TaCoNiCu [Pmmm] (on the lattice of TaRuNiCu) was studied in r2SCAN meta-GGA, where its net magnetization equals 0.00 μB per atom. LaSr2Ca3 [P4/mmm] was studied in DFT (PBEsol) (remark: doubtful), where its phonon contribution to the basal-plane electrical resistivity at 300 K equals 136.2 μΩ-cm, its phonon resistivity ρph parallel to c at T = 300 K equals 232.1 μΩ-cm, its EPC constant λ equals 0.483 and its electron mean free path (EMFP) at 300 K equals 3.034 nm.